Simulation summary

Q: What does PET-OMat-S+D3(BJ) (machine-learned potential) give for monoclinic WMoSSe3 in #8 (remark: without LO-TO splitting)?
A: The highest zone-center phonon frequency is 419 cm⁻¹.

Task: estimate the rVV10 result for orthorhombic SnGeSe2 in #26 (remark: without LO-TO splitting).
Answer: highest zone-center phonon frequency 202 cm⁻¹